Calculated properties

I2Pb (space group P-3m1)
functional: HSE06+D3
computed band gap: 2.80 eV
measured: band gap 2.55 eV

ZrTa3C4 (space group R-3m)
functional: r2SCAN meta-GGA
formation enthalpy: -0.79 eV/atom

As2CaTi (space group R-3m), (10-14) facet, slab: large
functional: RPBE
E_ads(O) from RPBE: -0.32 eV

BeGeSb2 (space group I-42d), (1 1 2) facet
functional: r2SCAN meta-GGA
remark: may be polar
surface energy: 0.75 J/m^2